Formula & Space group & Functional & Remark & Mg2VO4–Cd2VO4 mixing energy (C2/m endmembers as reference) [meV atom⁻¹] \\
\hline
MgCdVO4 & Cm & HSE12 & doubtful: the cell and its end members may not have kept one structure & 14.21 \\